DFT results

With r2SCAN, we obtain for Li2 P3 in C2/m an energy separation ΔE to the next valence band of 0.83 eV.
With r2SCAN, we obtain for Ba3CaTa2O9 in P-3m1 an energy separation ΔE to the next valence band of 0.00 eV.
With r2SCAN+rVV10, we obtain for C₂H₃ON₅ in P2₁/m an energy separation ΔE to the next valence band of 0.00 eV.
With r2SCAN+rVV10, we obtain for Ba3 I2 O5 Sc2 in I4/mmm an energy separation ΔE to the next valence band of 0.00 eV.
With r2SCAN+rVV10, we obtain for C₁₄H₁₂O₈S in P1̄ an energy separation ΔE to the next valence band of 0.23 eV.
Calculations on C₂₂H₁₆N₂ in P1̄ with r2SCAN+rVV10 yield an energy separation ΔE to the next valence band of 0.28 eV.
With r2SCAN+rVV10, we obtain for Cl2 F1 Pm1 in R3m an energy separation ΔE to the next valence band of 0.40 eV.
Calculations on Ac1 F7 Sn1 in P2₁ with r2SCAN yield an energy separation ΔE to the next valence band of 0.01 eV.
With r2SCAN+rVV10, we obtain for S2 Sb2 Te1 in C2/m an energy separation ΔE to the next valence band of 0.01 eV.
With r2SCAN, we obtain for Ba1 Ce1 Cr1 N4 in P2₁/m an energy separation ΔE to the next valence band of 0.00 eV.
With r2SCAN, we obtain for LaY3(BO3)4 in R32 an energy separation ΔE to the next valence band of 0.16 eV.
Calculations on Li3Zn2SbO6 in C2/m with r2SCAN yield an energy separation ΔE to the next valence band of 0.02 eV.
Calculations on Ba3 O6 Te1 in R3̄ with r2SCAN yield an energy separation ΔE to the next valence band of 0.00 eV.
With r2SCAN, we obtain for Au7 I1 P10 in P6̄2m an energy separation ΔE to the next valence band of 0.29 eV.
Calculations on Dy1 N2 P1 in Pmmn with r2SCAN yield an energy separation ΔE to the next valence band of 0.53 eV.
Calculations on Ca3 Cl8 In2 in C2/m with r2SCAN+rVV10 yield an energy separation ΔE to the next valence band of 0.01 eV.